DFT results

Within r²SCAN+rVV10, OsTlOCl4 (C2/m) is found to have a shortest distance from Os to its first shell of neighbours of 1.841 Å and a longest distance from Os to its first shell of neighbours of 1.841 Å.